At the HSE12 level, Cr2AgN in Pmmn, orthorhombic (remark: not the ground state) shows a computed band gap of 0.0 eV.
According to r²SCAN+D3(BJ), AsTe2 in C2/m (-3% uniaxial strain along [100]) (remark: doubtful: the k-points may have missed a band edge, or a crossing of bands) has a computed band gap of 0.2 eV.